First-principles data

Formula, Symmetry, System, lab value, Theory, Remark, Result
rock-salt hafnium carbide, -, -, -, WC, without LO-TO splitting, highest-frequency Γ mode without LO–TO splitting 446 1/cm
TiK2H6, "P-62m, no. 189", -, -, WC, -, conduction-band effective mass 2.33 m_0
Ti2TaSi6, C222, -, -, GGA-PBEsol, -, lowest Γ-point phonon frequency excluding acoustic modes (imaginary reported as negative) 117.5 1/cm; EPC constant λ 0.230; electron mean free path λ (300 K) 15.73 nm
IrNaCs2Cl6, "Fm-3m, no. 225", +1.6% [110] uniaxial strain, -, vdW-DF3-opt2, -, average volume per atom 27 Å³/atom
PbLi2GeTe4, "I-42m, no. 121", -, -, vdW-DF3-opt2, -, formation energy from the elements -0.5 eV atom⁻¹
Zn4Au2Pt3Rh3, "I4/mmm, no. 139", -0.8% [001] uniaxial strain, -, GGA-PBEsol, -, calculated energy gap 0.0 eV
AlInSc2N4, "C2/m, no. 12", "under uniaxial strain of -2.4% in the [100] direction, other dimensions fixed", -, B1WC, -, calculated smallest valence-to-conduction band gap at the same k-point 3.036 eV
VGeAs, "I4mm, no. 107", -, -, HSEsol, -, N(E) within ~0.2 eV of EF 0.197 states/eV per atom; average Fermi velocity 3.320 10⁵ m/s
InAuZr, "P63mc, no. 186", -, -, HSEsol, -, average volume per atom 20 Å³/atom
Zn2Au2SrMg, "P-3m1, no. 164", -, -, r2SCAN meta-GGA, -, basal-plane ρe-ph at room temperature 8.510 micro-ohm cm; EPC constant λ 0.380; electron mean free path λ (300 K) 11.21 nm
TaNO, C2/m, -1.2% biaxial strain in the (100) plane, -, r2SCAN meta-GGA, -, longest N–X distance (X = first-shell neighbor) 2.210 Å; relative change in the (100) interplanar spacing 1.295 %
1T-tin diselenide, -, -1% [0001] uniaxial strain, -, rev-vdW-DF2, -, ΔE vs. the undeformed cell 0.236 meV per atom; longitudinal stress in uniaxial tension (+) or compression (−) -0.245 GPa
Mo2RuIr5Al4, I4/mmm, +0.8% uniaxial strain along [100], -, HSE06 hybrid DFT, -, N(E) within ~0.4 eV of EF 0.206 states/eV per atom; ΔE vs. the undeformed cell 1.122 meV per atom; longitudinal stress in uniaxial tension (+) or compression (−) 3.181 GPa
AlTa2C MAX phase, -, -3% isotropic strain within the (11-20) plane, -, r2SCAN meta-GGA, -, N(E) within ~0.2 eV of EF 0.277 states/eV per atom; ΔE vs. the undeformed cell 32.51 meV per atom; avg. in-plane stress (+ = tension) -12.62 GPa
Ga2Al4SbAs5, "R3, no. 146", -, -, GGA-PBEsol, -, "elastic constant C33 142.7 GPa; elastic constant C44 29.90 GPa; maximum phonon frequency at Γ (simulation cell) 354.5 1/cm; energy of mixing ΔE_mix (reference states: Al2GaSb3 and Al2GaAs3, both in space group R3) 16.86 meV per atom; ν (Hill average) 0.267; Vickers hardness HV from an empirical formula 5.591 GPa"
VTaSi2, "P2/m, no. 10", -, -, PET-OMAD-S (machine-learned potential), without LO-TO splitting, highest-frequency Γ mode without LO–TO splitting 413 1/cm
NiRu2, "P-3m1, no. 164", +0.8% isotropic strain within the (0001) plane, -, PET-OMat-S (machine-learned potential), -, ΔE vs. the undeformed cell 2.840 meV per atom; avg. in-plane stress (+ = tension) 4.269 GPa
Al2GaZn2, "I4/mmm, no. 139", -, -, r2SCAN meta-GGA, -, average volume per atom 18 Å³/atom
ZnCu2SiS2Se2, "Fmm2, no. 42", at 6 GPa, -, WC, -, calculated smallest valence-to-conduction band gap at the same k-point 0.982 eV
Zn8SO7, "P3m1, no. 156", -, -, r2SCAN meta-GGA, -, "maximum phonon frequency at Γ (simulation cell) 537.6 1/cm; energy of mixing ΔE_mix (reference states: ZnO and ZnS, both in space group P63mc) 47.75 meV per atom"
Ti2SSe2Te, "P3m1, no. 156", -, -, r2SCAN meta-GGA, doubtful: it includes the strain energy of another functional's geometry, formation energy from the elements -1.2 eV atom⁻¹
Al5CoY, "P4/mmm, no. 123", in the ScCoAl5 lattice, -, HSE12s+SOC, -, calculated energy gap 0.0 eV
In3AlP4, Pmm2, -, -, r2SCAN meta-GGA, -, average volume per atom 24 Å³/atom
ZnSr2Te2F2, "P-4m2, no. 115", +2.4% isotropic strain within the (100) plane, -, HSE06 hybrid DFT, -, calculated energy gap 2.3 eV
Ir3CoNb2, "C2/m, no. 12", -, -, r2SCAN meta-GGA, -, magnetization M 0.3 μ_B/atom
AlW2, "I4/mcm, no. 140", -, -, GGA-PBEsol, without LO-TO splitting, highest-frequency Γ mode without LO–TO splitting 545 1/cm
In2Zn3O6, "R3m, no. 160", +3% isotropic strain within the (0001) plane, -, GGA-PBEsol, -, lowest Γ-point phonon frequency excluding acoustic modes (imaginary reported as negative) 55.01 1/cm
SnSr3Se4, "Pm-3m, no. 221", -, -, r2SCAN meta-GGA, -, conduction-band effective mass 0.13 m_0
Pb6S5, "C2/m, no. 12", -, -, mBEEF, doubtful: it includes the strain energy of another functional's geometry, formation energy from the elements -0.4 eV atom⁻¹
Pt5SiP, "P4/mmm, no. 123", -, -, GGA-PBEsol, without LO-TO splitting, highest-frequency Γ mode without LO–TO splitting 371 1/cm
AlTa2, "P63/mmc, no. 194", -, "AlTa2 (P42/mnm): formation enthalpy = -34.2 kJ/mol (298 K, Knudsen effusion mass spectrometry)", r2SCAN meta-GGA, -, formation energy from the elements -0.2 eV atom⁻¹
ordered Mg0.25Cd0.75S, "P-4m2, no. 115", -, -, HSE06 hybrid DFT, -, calculated smallest valence-to-conduction band gap at the same k-point 2.601 eV